First-principles data

Compound	Space group	Case	Method	Remark	Surface energy γ [J m-2]
4H-ZnS (112̄0) surface	-	3.8 Å thick film	DFT (PBE)	doubtful: it includes the strain energy of another functional's geometry	0.39
L12 LaPd3	Pm-3m	(111) surface, 7.2 Å film	DFT (PBE)	doubtful: it includes the strain energy of another functional's geometry	1.08
trigonal C2 Si1 (112̄0) surface	P3m1, no. 156	5.9 Å thick film	DFT-LDA	doubtful: it includes the strain energy of another functional's geometry	1.85
monoclinic Al4 Co3 (001) surface	C2/m, no. 12	9.0 Å thick film	DFT (PBEsol)	-	1.87